Computed values

ωB97M-V/SMD//B3LYP-D4 gives the second transition state in the aqueous cleavage of the B-F bond of [B(OH)2F-F]⁻ by acid hydrolysis with H3O⁺ (3 further explicit waters, etchant at 1 mol/L, dissociative path; at this point: B-O forms) an intrinsic atomic orbital (IAO) charge on the B center of 1.02 e, a partial charge on the leaving fluorine from intrinsic atomic orbital analysis of -0.59 e and a B-O WBO (bond being formed) of 0.24.